| Formula | System | Theory | Remark | Relative Gibbs energy of the pre-reactive complex (25 °C, separated reactants as zero) [kJ mol⁻¹] | Gibbs free energy of the first transition state (Si-F bond formation) relative to the separated reactants at 25 °C [kJ mol⁻¹] | Free-energy difference at 25 °C (first intermediate, an adduct, minus separated reactants) [kJ mol⁻¹] | Relative free energy of TS2 at 25 °C (Si-Ge cleavage, separated reactants taken as zero) [kJ mol⁻¹] | Gibbs energy of the 2nd intermediate with respect to the infinitely separated reactants at 25 °C (bond ruptured, new group attached to the centre) [kJ mol⁻¹] | Free energy at 25 °C of the third activated complex (3 hydrogen transfers) with the separated reactants taken as zero [kJ mol⁻¹] |
|---|---|---|---|---|---|---|---|---|---|
| HF2⁻-induced splitting of SiH(OH)2-GeH3 (SiGe model cluster) at its Si–Ge bond under aqueous conditions | extra explicit waters: 3, etchant: 1 M, mechanism: associative | LC-ωPBE-D3(BJ)/SMD//B3LYP-D4 | this method missed its lab check | 15.8 | 52.0 | 29.2 | 57.8 | 35.1 | 36.0 |